At the DFT-PBE level, Pb3Sn2Se2Te3 (space group I4mm) (+3% uniaxial strain along [110]) shows a volume of 33 Å³ per atom.